Computed values

Calculations on Fe₂Ga [P4/mmm] with r2SCAN yield a largest atom-resolved magnetic moment of 2.72 Bohr magnetons, a magnetisation μ_0M of 0.00 T, an absolute value of the spin polarization at E_F of 0.00 % and an energy of the lowest non-ferromagnetic order relative to the ferromagnetic state of -16 meV per magnetic atom. Calculations on Y₃C₂ [C2/m] with r2SCAN (remark: the magnetic order is undecided) yield a largest atom-resolved magnetic moment of 0.07 Bohr magnetons, a magnetisation μ_0M of 0.11 T and an absolute value of the spin polarization at E_F of 67 %. Calculations on VW₁₂Pb [I4/mmm] with r2SCAN (remark: the magnetic order is undecided) yield a largest atom-resolved magnetic moment of 1.45 Bohr magnetons, a magnetisation μ_0M of 0.07 T, an absolute value of the spin polarization at E_F of 1 % and an energy of the lowest non-ferromagnetic order relative to the ferromagnetic state of 1 meV per magnetic atom. Calculations on Hf18Sn5OsO48 [C2] with r2SCAN (remark: the magnetic order is undecided) yield a largest atom-resolved magnetic moment of 1.00 Bohr magnetons, a magnetisation μ_0M of 0.03 T and an energy of the lowest non-ferromagnetic order relative to the ferromagnetic state of 0.0 meV per magnetic atom. Calculations on Pa₂CuAu₃ [P6/mmm] with r2SCAN (remark: the magnetic order is undecided) yield a largest atom-resolved magnetic moment of 0.90 Bohr magnetons, a magnetisation μ_0M of 0.00 T, an absolute value of the spin polarization at E_F of 6 % and an energy of the lowest non-ferromagnetic order relative to the ferromagnetic state of -6 meV per magnetic atom. With r2SCAN, we obtain for Mn₂PtAg [P4/mmm] a largest atom-resolved magnetic moment of 4.09 Bohr magnetons, a magnetisation μ_0M of 0.00 T, an absolute value of the spin polarization at E_F of 0.00 % and an energy of the lowest non-ferromagnetic order relative to the ferromagnetic state of -173 meV per magnetic atom. With r2SCAN+rVV10, we obtain for SnV2Br6 [P321] a largest atom-resolved magnetic moment of 2.50 Bohr magnetons, a magnetisation μ_0M of 0.00 T and an energy of the lowest non-ferromagnetic order relative to the ferromagnetic state of -116.2 meV per magnetic atom. Calculations on Mn₅Si₃B [P6₃/mcm] with r2SCAN yield a largest atom-resolved magnetic moment of 2.65 Bohr magnetons, a magnetisation μ_0M of 1.42 T, an absolute value of the spin polarization at E_F of 12 % and an energy of the lowest non-ferromagnetic order relative to the ferromagnetic state of 108 meV per magnetic atom. With r2SCAN, we obtain for Ba₄Nd₂Cu₅TaO₁₄ [Pmm2] (remark: 4f moments left out) a largest atom-resolved magnetic moment of 0.49 Bohr magnetons, a magnetisation μ_0M of 0.00 T and an energy of the lowest non-ferromagnetic order relative to the ferromagnetic state of -60 meV per magnetic atom. With r2SCAN, we obtain for La₄FeIr₅ [C2] (remark: the magnetic order is undecided) a largest atom-resolved magnetic moment of 3.13 Bohr magnetons, a magnetisation μ_0M of 0.00 T, an absolute value of the spin polarization at E_F of 0.00 % and an energy of the lowest non-ferromagnetic order relative to the ferromagnetic state of -3 meV per magnetic atom. Calculations on LiSr₁₅(O₂)₁₆ [P1] with r2SCAN0 (remark: the magnetic order is undecided) yield a largest atom-resolved magnetic moment of 0.34 Bohr magnetons and a magnetisation μ_0M of 0.02 T. Calculations on Co₄Ge [R3̄m] with r2SCAN yield a largest atom-resolved magnetic moment of 2.09 Bohr magnetons, a magnetisation μ_0M of 1.33 T, an absolute value of the spin polarization at E_F of 50 % and an energy of the lowest non-ferromagnetic order relative to the ferromagnetic state of 81 meV per magnetic atom.